We ran transition-state theory on RPBE on Ta/Al(100) (single adatom) (remark: the same calculation in r2SCAN+rVV10 missed its lab check on barriers; the adatom is metastable, as it's lower once it enters or rearranges the surface; the prefactor is assumed, and may be tenfold off; only a scale, as the barrier is under 3 kT) and found that its rate per path of exchange with a surface atom (250 °C) is 1.3e+12 s⁻¹ and its rate per path of exchange with a surface atom (400 °C) is 2.6e+12 s⁻¹.